Simulation summary

C diffusion along the Σ7 (21-30)[0001] symmetric tilt grain boundary in hcp Ru | RPBE (remark: the same calculation in r2SCAN missed its lab check) | total activation energy for diffusion along [0001] 0.68 eV | total activation energy for diffusion along [45̄10] 1.68 eV | minimum activation energy over directions, referenced to bulk diffusion -0.72 eV | effective boundary activation energy with segregation, Qgb + E_seg, minus the bulk activation energy (lowest-Q direction) -1.85 eV